Calculated properties

With G0W0@ωB97X-D3(BJ)//ωB97X-D3(BJ), we obtain for gaseous Ir(hfac)(cod) (name: (1,5-cyclooctadiene)(hexafluoroacetylacetonato)iridium) (remark: not checked against measurements) a BE of occupied level 31 (levels counted from the highest, degeneracies grouped) of 18.5 eV, a BE of occupied level 32 (levels counted from the highest, degeneracies grouped) of 19.8 eV, a BE of occupied level 33 (levels counted from the highest, degeneracies grouped) of 20.4 eV, a BE of occupied level 34 (levels counted from the highest, degeneracies grouped) of 21.0 eV, a BE of occupied level 35 (levels counted from the highest, degeneracies grouped) of 21.6 eV and a BE of occupied level 36 (levels counted from the highest, degeneracies grouped) of 22.1 eV.